Calculated properties

- Ti₃Ir₂NiInAl₂ in Amm2, #38, neutral aluminum vacancy, 27 atoms per supercell, pure elements as reference: SevenNet-l3i5 (machine-learned potential) energy of formation 2.36 eV
- WHg₂TlF₆(010) surface in Immm, #71, 7.8 Å thin film: rev-vdW-DF2 work function φ 3.87 eV
- NbVSb₄ in Cm, #8, niobium-site tantalum, 1 out of 6: GAM average DOS within approximately ±0.4 eV of the Fermi level 0.424 states/eV per atom
- Ca6Sn2NF in Fm-3m: HSEsol+SOC strong-absorption onset (α = 10 μm⁻¹) 1.231 eV, reflectivity R(λ = 589 nm) 36.02 %, n(589 nm) 3.509, extinction coefficient at 589 nm 1.267, n(193 nm) 0.928, extinction coefficient at 193 nm 1.714
- LaAl₃Ge₂ in P6₃/mmc, #194, neutral aluminum-on-lanthanum antisite defect, 48 atoms per supercell, pure elements as reference: rev-vdW-DF2 (remark: doubtful: it includes the strain energy of another functional's geometry) energy of formation 3.48 eV
- PdNi₃B₂(110) surface in Fmm2, #42, 3.7 Å thin film: SCAN+rVV10 work function φ 4.83 eV
- Ga2Se2Te in I41md, Pt substituting for Ga, 1 in 16: r2SCAN net spin magnetisation per cell 1 μ_B, largest local magnetic moment (spin contribution) 0.332 μ_B
- BaNbRhAs₂(100) surface in I4̄m2, #119, 6.1 Å thin film: PBEsol work function φ 3.53 eV
- CsMgInAs₂(010) surface in C2/m, #12, 4.4 Å thin film: N12-SX ionization energy 4.17 eV
- IrRhZnAl in P4̄3m, #215: MACE-MPA-0 (machine-learned potential) volume per atom 13.7 Å³/atom
- Ta₂MoSi₂C₅ in P3m1, #156: TPSS average DOS within approximately ±0.4 eV of the Fermi level 0.423 states/eV per atom
- Mg₄Hf₄SbAs₃ in Amm2, #38: PBEsol average DOS within approximately ±0.4 eV of the Fermi level 0.410 states/eV per atom, GH 42.90 GPa, Hill Young's modulus EH 109.8 GPa, maximum phonon frequency at Γ (simulation cell) 304.9 cm⁻¹, enthalpy of mixing ΔH_mix from the I4/mmm end members MgHfSb and MgHfAs 14.13 meV atom⁻¹, Hill-averaged Poisson ratio 0.280